Calculated properties

r2SCAN+rVV10 gives ordered TiAuAl0.5Ga0.5 [P-4m2, no. 115] an enthalpy of formation of -0.49 eV atom⁻¹.
HSE06 predicts that RhNiSi3Ge [Pm, no. 6] (remark: doubtful: it includes the strain energy of another functional's geometry) has an enthalpy of formation of -0.43 eV atom⁻¹.
LDA predicts that Li8Se3SO16 [P2, no. 3] has an enthalpy of formation of -1.71 eV atom⁻¹.
PBEsol predicts that CaCuSb [P6_3/mmc, no. 194] has an enthalpy of formation of -0.68 eV atom⁻¹.